PBEsol run on C: diamond with 3 C removed, in charge state −1, structure 22f734 finished: energy relative to the starting structure = -1.66 eV